Simulation summary

We ran rev-vdW-DF2//r²SCAN+rVV10 on the reaction H2O(g) → O(surface) + H2(g) on 4H-SiC(000-1), with one H on each top C atom, after adsorbing 6.1 O per nm² (0.98 nm² cell) (remark: r2SCAN+rVV10 missed its lab check on metals; a rebuilt layer, which a real surface needn't reach; on the hexagonally stacked one of this polytype's two terraces; this coverage is unstable against its neighbours, or a lower structure was missed) and found that its integral reaction energy at this coverage, averaged from zero coverage is 0.08 eV.
We ran rev-vdW-DF2//r²SCAN+rVV10 on the reaction OH(surface) + 1/2 Cl2(g) → Cl(surface) + 1/2 O2(g) + 1/2 H2(g) on Ge(100) 2×1 with each dimer OH-capped on one atom and H-capped on the other, the OH-capped atoms all on the same side of the row, and 3.1 Cl per nm² substituted for OH (1.28 nm² cell) (remark: r2SCAN+rVV10 missed its lab check on metals) and found that its integral reaction energy at this coverage, averaged from zero coverage is 0.96 eV.